DFT results

Within DFT-HSE06, a (110)-oriented film of CuSc2Y (film thickness ~8 Å, plane indexed on the ordered lattice) is found to have an electron work function of 3.41 eV.

A (001) film of Fe2Pt (about 11 Å thick, with Co for the outermost Fe) was studied in DFT-PBEsol, where its electron work function equals 4.96 eV.

Within optB88-vdW, a (110)-oriented film of Ag5La4Sr (thickness of about 8 Å, with substitution of the outermost Ag by Au) is found to have an electron work function of 2.26 eV.

Within DFT (LDA), the (010) orthorhombic ZnTi2Ge3 surface (space group #38) (d_slab = 9.1 Å) is found to have an electron work function of 4.63 eV.

The (010) surface of Ba3Ga2Ge2 (space group Immm) (10.0 Å film) was studied in HSEsol, where its electron work function equals 2.85 eV.

Within r2SCAN+D4, the (11-20) trigonal Zn2LaSrSi2 surface (space group #164) (d_slab = 6.3 Å) is found to have an electron work function of 3.62 eV.

the (101) tetragonal Ti3Sb surface (space group #140) (d_slab = 7.0 Å) was studied in DFT-r2SCAN, where its electron work function equals 3.60 eV.

the (11-20) hexagonal GaZn2Rh surface (space group #194) (d_slab = 10.4 Å) was studied in DFT (LDA), where its electron work function equals 4.49 eV.

Within DFT-r2SCAN, the (010) orthorhombic SnAu2Ba2 surface (space group #71) (d_slab = 12.8 Å) is found to have an electron work function of 3.17 eV.

The (100) surface of monoclinic vanadium sesquioxide (V2O3) (space group #12) (d_slab = 14.9 Å) was studied in HSEsol, where its electron work function equals 5.09 eV. In the lab, V2O3 (R-3c) shows a work function of 4.9 eV (average for clean surface).

the (101) tetragonal ScBaP surface (space group #129) (d_slab = 7.8 Å) was studied in DFT-r2SCAN, where its electron work function equals 2.32 eV.

Within DFT-PBEsol, the (101) surface of FeNi2 (space group I41/amd) (10.3 Å film) is found to have an electron work function of 4.55 eV.

The (001) surface of Y4CoPd (space group C2/c) (10.2 Å film) was studied in DFT (LDA), where its electron work function equals 2.44 eV.

the (001) orthorhombic In2IrO6 surface (space group #58) (d_slab = 13.1 Å) was studied in DFT-PBEsol, where its electron work function equals 4.90 eV.

Within DFT-HSE06, the (100) tetragonal ZrYAs surface (space group #129) (d_slab = 4.1 Å) is found to have an electron work function of 3.48 eV.

A (10-10)-oriented film of AuCa6Sb2 (about 14 Å thick, orientation given in the ordered crystal's axes, with lanthanum in place of the outermost calcium) was studied in rev-vdW-DF2, where its electron work function equals 2.98 eV.